Simulation summary

According to HSE06 hybrid DFT, titanium-site silicon (SiTi) in Sr0.2Ti0.2O0.6 glass (mean across sites) (remark: this method failed its lab check; a learned potential made the glass; the carrier often lies away from the defect) has a (0/−) thermodynamic transition level above the valence band edge of 4.01 eV, a (0/−) thermodynamic transition level below the conduction band edge of 0.80 eV, a (−/2−) thermodynamic transition level above the valence band edge of 4.27 eV and a (−/2−) thermodynamic transition level below the conduction band edge of 0.54 eV.
According to HSE06 hybrid DFT, hafnium-site phosphorus (PHf) in Hf0.1667Si0.1667O0.6667 glass (mean across sites) (remark: this method failed its lab check; a learned potential made the glass) has a (+/0) thermodynamic transition level above the valence band edge of 4.77 eV, a (+/0) thermodynamic transition level below the conduction band edge of 1.17 eV, a (0/−) thermodynamic transition level above the valence band edge of 2.74 eV, a (0/−) thermodynamic transition level below the conduction band edge of 3.20 eV, a (+/−) thermodynamic transition level above the valence band edge of 3.75 eV and a (+/−) thermodynamic transition level below the conduction band edge of 2.19 eV.
At the HSE06 hybrid DFT level, aluminum-site tin (SnAl) in Al0.4O0.6 glass (mean across sites) (remark: this method failed its lab check; a learned potential made the glass) shows a (+/0) thermodynamic transition level above the valence band edge of 3.47 eV, a (+/0) thermodynamic transition level below the conduction band edge of 2.00 eV, a (0/−) thermodynamic transition level above the valence band edge of 3.02 eV, a (0/−) thermodynamic transition level below the conduction band edge of 2.44 eV, a (+/−) thermodynamic transition level above the valence band edge of 3.24 eV and a (+/−) thermodynamic transition level below the conduction band edge of 2.22 eV.
According to HSE06 hybrid DFT, oxygen-site nitrogen (NO) in La0.4O0.6 glass (mean across sites) (remark: this method failed its lab check; a learned potential made the glass) has a (+/0) thermodynamic transition level above the valence band edge of 2.62 eV, a (+/0) thermodynamic transition level below the conduction band edge of 2.14 eV, a (0/−) thermodynamic transition level above the valence band edge of 2.01 eV, a (0/−) thermodynamic transition level below the conduction band edge of 2.74 eV, a (+/−) thermodynamic transition level above the valence band edge of 2.32 eV and a (+/−) thermodynamic transition level below the conduction band edge of 2.44 eV.
At the r2SCAN meta-GGA level, aluminum-site nickel (NiAl) in Al0.5N0.5 glass (mean across sites) (remark: the same calculation in HSE06 failed its lab check in oxides; a learned potential made the glass) shows a (+/0) thermodynamic transition level above the valence band edge of 0.07 eV, a (0/−) thermodynamic transition level above the valence band edge of 0.80 eV, a (−/2−) thermodynamic transition level above the valence band edge of 2.46 eV and a (+/−) thermodynamic transition level above the valence band edge of 0.43 eV.
According to HSE06 hybrid DFT, niobium-site tantalum (TaNb) in Nb0.2857O0.7143 glass (mean across sites) (remark: this method failed its lab check; a learned potential made the glass; the carrier often lies away from the defect) has a (0/−) thermodynamic transition level above the valence band edge of 3.98 eV, a (0/−) thermodynamic transition level below the conduction band edge of 0.34 eV, a (−/2−) thermodynamic transition level above the valence band edge of 3.97 eV, a (−/2−) thermodynamic transition level below the conduction band edge of 0.35 eV, a (0/2−) thermodynamic transition level above the valence band edge of 3.97 eV and a (0/2−) thermodynamic transition level below the conduction band edge of 0.34 eV.
At the HSE06 hybrid DFT level, a titanium interstitial defect (Ti_i) in Ta0.2857O0.7143 glass (mean across sites) (remark: this method failed its lab check; a learned potential made the glass) shows a (+/0) thermodynamic transition level above the valence band edge of 4.54 eV, a (+/0) thermodynamic transition level below the conduction band edge of 0.35 eV, a (3+/+) thermodynamic transition level above the valence band edge of 3.97 eV and a (3+/+) thermodynamic transition level below the conduction band edge of 0.91 eV.
At the HSE06 hybrid DFT level, lanthanum-site magnesium (MgLa) in La0.1818Hf0.1818O0.6364 glass (mean across sites) (remark: this method failed its lab check; a learned potential made the glass) shows a (0/−) thermodynamic transition level above the valence band edge of 0.92 eV and a (0/−) thermodynamic transition level below the conduction band edge of 4.41 eV.